DFT results

Q: What does MACE-MPA-0 (machine-learned potential) give for MoZr5 (C2/m, no. 12)?
A: The formation energy is 0.01 eV per atom.

Task: estimate the LDA result for PbHgS (P3m1, no. 156).
Answer: formation energy -0.33 eV per atom

Task: estimate the r2SCAN+D3(BJ) result for Ca3SrK2Rb2Sb4 (Fmm2, no. 42) (remark: doubtful: it includes the strain energy of another functional's geometry).
Answer: formation energy -0.98 eV per atom

Q: What does SevenNet-0+D3(BJ) (machine-learned potential) give for Sc2MgGeO6 (R3, no. 146)?
A: The formation energy is -2.94 eV per atom.

Task: estimate the r2SCAN result for InCuHfSe3 (Cmcm).
Answer: formation energy -0.94 eV per atom

Q: What does HSE06 give for Ag2B2Te3Se (C2, no. 5)?
A: The formation energy is 0.04 eV per atom.

Task: estimate the r2SCAN result for MgZn4S3Se2 (R3m).
Answer: formation energy -1.03 eV per atom

Task: estimate the PET-OMat-S (machine-learned potential) result for V6CuNi (Pm-3).
Answer: formation energy -0.06 eV per atom

Task: estimate the rVV10 result for Hf2TiSeS5 (Cm).
Answer: formation energy -1.53 eV per atom

Task: estimate the r2SCAN result for Hf2LaBaO5 (P4/mmm, no. 123).
Answer: formation energy -3.30 eV per atom

Q: What does r2SCAN give for YCdRbBrCl5 (P1, no. 1)?
A: The formation energy is -2.12 eV per atom.

Q: What does r2SCAN give for Au2HgSnTe4 (I-42m)?
A: The formation energy is -0.12 eV per atom.

Task: estimate the r2SCAN result for Ga3RuMg2 (R-3m, no. 166).
Answer: formation energy -0.32 eV per atom

Q: What does PET-MAD-S 1.6 (machine-learned potential) give for Al5PAs4 (Imm2, no. 44)?
A: The formation energy is -0.64 eV per atom.

Task: estimate the LDA result for ScRhSi (P-62m) (remark: doubtful: it includes the strain energy of another functional's geometry).
Answer: formation energy -1.14 eV per atom

Q: What does PBEsol give for HgKSb (P63/mmc, no. 194)?
A: The formation energy is -0.37 eV per atom.

Task: estimate the rVV10 result for SnTiZrS6 (P3m1, no. 156).
Answer: formation energy -1.19 eV per atom

Task: estimate the SCAN result for SiGe (P-4m2) (remark: doubtful: it includes the strain energy of another functional's geometry).
Answer: formation energy 0.01 eV per atom

Q: What does r2SCAN+D3(BJ)-ATM give for Hf3S3SeTe2 (P31m, no. 157)?
A: The formation energy is -1.52 eV per atom.

Q: What does LDA give for Ba2PdCuP2 (P-6m2)?
A: The formation energy is -0.93 eV per atom.

Task: estimate the AM05 result for AlNiAgHf (P63mc, no. 186).
Answer: formation energy -0.35 eV per atom

Q: What does r2SCAN give for Au2GeSiS4 (Fmm2, no. 42)?
A: The formation energy is -0.22 eV per atom.

Q: What does vdW-DF3-opt2 give for KSePS (Cc, no. 9)?
A: The formation energy is -0.69 eV per atom.

Task: estimate the PBEsol result for Ba2Mg2Sb2O (P63/mmc).
Answer: formation energy -1.42 eV per atom